compound  space group  system  functional  remark  result
Ga4Nb2Ti  I4/mmm, tetragonal  -  PBEsol+DMFT  -  largest persistent d-electron local moment in the paramagnet 0.160 Bohr magnetons; maximum short-time (τ = 0) d-shell moment 1.735 Bohr magnetons; mass enhancement m*/m 1.164
YFeCrSi2  I-4m2  (100) surface, 7.7 Å film  PBEsol+DMFT  -  largest persistent d-electron local moment in the paramagnet 3.528 Bohr magnetons; maximum short-time (τ = 0) d-shell moment 3.752 Bohr magnetons
AlCr8Zr3  P3m1, trigonal  neutral zirconium vacancy (VZr) (next to 12 Cr and 4 Zr), 36-atom cell  PBEsol+DMFT  -  largest persistent d-electron local moment in the paramagnet 0.422 Bohr magnetons; maximum short-time (τ = 0) d-shell moment 2.113 Bohr magnetons
CrMo2Nb3N6  C2/m, monoclinic  -  PBEsol+DMFT  not the ground state  largest persistent d-electron local moment in the paramagnet 0.872 Bohr magnetons; maximum short-time (τ = 0) d-shell moment 2.051 Bohr magnetons; mass enhancement m*/m 1.458